Calculated properties

| Formula | Space group | Method | Result |
|---|---|---|---|
| Ni5AlTe2 | I4/mmm | r2SCAN+rVV10 | nickel 3d density of states at the Fermi energy per eV per nickel atom 0.38; aluminum 3p density of states at the Fermi energy per eV per aluminum atom 0.098; tellurium 5s density of states at the Fermi energy per eV per tellurium atom 0.004; tellurium 5p density of states at the Fermi energy per eV per tellurium atom 0.37 |
| orthorhombic Zr2NiSi3 | Fmmm | DFT-r2SCAN | zirconium 4d density of states at the Fermi energy per eV per zirconium atom 0.31; nickel 3d density of states at the Fermi energy per eV per nickel atom 0.17; silicon 3p density of states at the Fermi energy per eV per silicon atom 0.046 |
| rhombohedral Sc2MgPd4Zn | R-3m | DFT-r2SCAN | scandium 3d density of states at the Fermi energy per eV per scandium atom 0.83; palladium 4d density of states at the Fermi energy per eV per palladium atom 0.19; zinc 3d density of states at the Fermi energy per eV per zinc atom 0.007 |
| tetragonal Zr6FeCu | I4/mmm | DFT-r2SCAN | zirconium 4d density of states at the Fermi energy per eV per zirconium atom 0.65; iron 3d density of states at the Fermi energy per eV per iron atom 0.50; copper 3d density of states at the Fermi energy per eV per copper atom 0.054 |
| tetragonal Sm5Ir3 | P4/ncc | DFT-r2SCAN | samarium 5d density of states at the Fermi energy per eV per samarium atom 0.75; iridium 5d density of states at the Fermi energy per eV per iridium atom 0.22 |
| tetragonal SrCaLa2Co | P4/mmm | DFT-r2SCAN | strontium 4d density of states at the Fermi energy per eV per strontium atom 0.71; calcium 3d density of states at the Fermi energy per eV per calcium atom 0.41; lanthanum 5d density of states at the Fermi energy per eV per lanthanum atom 0.82; lanthanum 4f density of states at the Fermi energy per eV per lanthanum atom 0.082; cobalt 3d density of states at the Fermi energy per eV per cobalt atom 0.38 |
| monoclinic La6C2NSe3 | C2/m | DFT-r2SCAN | lanthanum 5d density of states at the Fermi energy per eV per lanthanum atom 0.37; lanthanum 4f density of states at the Fermi energy per eV per lanthanum atom 0.033; carbon 2p density of states at the Fermi energy per eV per carbon atom 0.062; nitrogen 2p density of states at the Fermi energy per eV per nitrogen atom 0.026; selenium 4p density of states at the Fermi energy per eV per selenium atom 0.039 |
| Ca2Cu7Ga | P-4m2 | DFT-r2SCAN | calcium 3d density of states at the Fermi energy per eV per calcium atom 0.38; copper 3d density of states at the Fermi energy per eV per copper atom 0.11; gallium 4s density of states at the Fermi energy per eV per gallium atom 0.072; gallium 4p density of states at the Fermi energy per eV per gallium atom 0.82 |
| orthorhombic CoNi3As2 | Ibam | DFT-r2SCAN | cobalt 3d density of states at the Fermi energy per eV per cobalt atom 0.75; nickel 3d density of states at the Fermi energy per eV per nickel atom 0.54; arsenic 4s density of states at the Fermi energy per eV per arsenic atom 0.034; arsenic 4p density of states at the Fermi energy per eV per arsenic atom 0.32 |
| monoclinic La6SbAs3P2 | C2/m | r2SCAN+rVV10 | lanthanum 5d density of states at the Fermi energy per eV per lanthanum atom 0.032; lanthanum 4f density of states at the Fermi energy per eV per lanthanum atom 0.008; antimony 5s density of states at the Fermi energy per eV per antimony atom 0.00; antimony 5p density of states at the Fermi energy per eV per antimony atom 0.080; arsenic 4s density of states at the Fermi energy per eV per arsenic atom 0.00; arsenic 4p density of states at the Fermi energy per eV per arsenic atom 0.031 |
| monoclinic Y6C2AsS3 | C2/m | DFT-r2SCAN | yttrium 4d density of states at the Fermi energy per eV per yttrium atom 0.27; carbon 2p density of states at the Fermi energy per eV per carbon atom 0.050; arsenic 4s density of states at the Fermi energy per eV per arsenic atom 0.001; arsenic 4p density of states at the Fermi energy per eV per arsenic atom 0.063; sulfur 3p density of states at the Fermi energy per eV per sulfur atom 0.033 |
| trigonal SrLaPt2Ga2 | P-3m1 | DFT-r2SCAN | strontium 4d density of states at the Fermi energy per eV per strontium atom 0.41; lanthanum 5d density of states at the Fermi energy per eV per lanthanum atom 0.66; lanthanum 4f density of states at the Fermi energy per eV per lanthanum atom 0.099; platinum 5d density of states at the Fermi energy per eV per platinum atom 0.25; gallium 4s density of states at the Fermi energy per eV per gallium atom 0.043; gallium 4p density of states at the Fermi energy per eV per gallium atom 0.71 |